Simulation summary

Task: estimate the r2SCAN+rVV10 and r2SCAN result for Cs₆OCl₄ in R3̄c.
Answer: strongest infrared line 218 cm-1, strongest infrared line's intensity 554 km/mol, total infrared intensity 1908 km/mol and highest polar longitudinal frequency 263 cm-1

Task: estimate the r2SCAN meta-GGA result for Sr₂Pd₃O₈ in C2/m.
Answer: strongest infrared line 494 cm-1, strongest infrared line's intensity 1782 km/mol, total infrared intensity 7520 km/mol and highest polar longitudinal frequency 655 cm-1

Task: estimate the r2SCAN+rVV10 and r2SCAN result for SrCaMgAs₂ in Cmc2₁.
Answer: strongest infrared line 191 cm-1, strongest infrared line's intensity 393 km/mol, total infrared intensity 1566 km/mol and highest polar longitudinal frequency 322 cm-1

Task: estimate the r2SCAN meta-GGA result for Ba₃Ta₆Si₄O₂₆ in P6̄2m.
Answer: strongest infrared line 753 cm-1, strongest infrared line's intensity 12743 km/mol, total infrared intensity 58979 km/mol and highest polar longitudinal frequency 1233 cm-1

Q: What does r2SCAN meta-GGA give for MgHgS2 in Pna21?
A: The strongest infrared line is 317 cm-1, the strongest infrared line's intensity is 226 km/mol, the total infrared intensity is 1454 km/mol and the highest polar longitudinal frequency is 391 cm-1.

Q: What does r2SCAN and HSE06 give for Ba₂(O₂)F₆ in P1̄?
A: The strongest infrared line is 142 cm-1, the strongest infrared line's intensity is 612 km/mol, the total infrared intensity is 2264 km/mol and the highest polar longitudinal frequency is 358 cm-1.

Task: estimate the r2SCAN meta-GGA result for Ca₂AlNbO₆ in P2₁/c.
Answer: strongest infrared line 299 cm-1, strongest infrared line's intensity 1346 km/mol, total infrared intensity 11705 km/mol and highest polar longitudinal frequency 798 cm-1

Q: What does r2SCAN meta-GGA give for Rb₄CdV₅O₁₅Cl in P4?
A: The strongest infrared line is 685 cm-1, the strongest infrared line's intensity is 8499 km/mol, the total infrared intensity is 23352 km/mol and the highest polar longitudinal frequency is 1052 cm-1.

Q: What does r2SCAN meta-GGA give for Cs₂ZnH₄ in Pnma?
A: The strongest infrared line is 635 cm-1, the strongest infrared line's intensity is 1476 km/mol, the total infrared intensity is 8068 km/mol and the highest polar longitudinal frequency is 1529 cm-1.

Q: What does r2SCAN and HSE06 give for KCrP₂S₇ in C2?
A: The strongest infrared line is 593 cm-1, the strongest infrared line's intensity is 921 km/mol, the total infrared intensity is 3957 km/mol and the highest polar longitudinal frequency is 628 cm-1.

Task: estimate the r2SCAN+U and HSE06 result for Sr2ScWO6 in R-3.
Answer: strongest infrared line 576 cm-1, strongest infrared line's intensity 2901 km/mol, total infrared intensity 12663 km/mol and highest polar longitudinal frequency 733 cm-1

Q: What does r2SCAN meta-GGA give for Ba₅Bi₂O₁₀ in Cc?
A: The strongest infrared line is 250 cm-1, the strongest infrared line's intensity is 1196 km/mol, the total infrared intensity is 10644 km/mol and the highest polar longitudinal frequency is 630 cm-1.

Task: estimate the r2SCAN meta-GGA result for melilite-type La₂Be₂GeO₇.
Answer: strongest infrared line 528 cm-1, strongest infrared line's intensity 1557 km/mol, total infrared intensity 9665 km/mol and highest polar longitudinal frequency 992 cm-1

Task: estimate the r2SCAN meta-GGA result for zavaritskite (BiOF) in P4/nmm.
Answer: strongest infrared line 336 cm-1, strongest infrared line's intensity 809 km/mol, total infrared intensity 1967 km/mol and highest polar longitudinal frequency 585 cm-1

Q: What does r2SCAN+rVV10 and r2SCAN give for Ba₃As₁₄ in P2₁/c?
A: The strongest infrared line is 146 cm-1, the strongest infrared line's intensity is 194 km/mol, the total infrared intensity is 1131 km/mol and the highest polar longitudinal frequency is 264 cm-1.

Q: What does r2SCAN+rVV10 and r2SCAN give for BaSr₂CaS₄ in P2/m?
A: The strongest infrared line is 159 cm-1, the strongest infrared line's intensity is 657 km/mol, the total infrared intensity is 3056 km/mol and the highest polar longitudinal frequency is 303 cm-1.